Simulation summary

zincblende ZnS [F-43m, cubic], Hf-for-Zn substitution (Hf(Zn)) by HSE06 hybrid DFT → r_min(Hf–S), charge state q = +2 2.38 Å, magnitude of the Hf displacement from its lattice site for defect charge +2 0.05 Å, r_min(Hf–S), charge state q = +1 2.44 Å, magnitude of the Hf displacement from its lattice site for defect charge +1 0.03 Å, r_min(Hf–S), charge state q = 0 2.46 Å, magnitude of the Hf displacement from its lattice site for defect charge 0 0.03 Å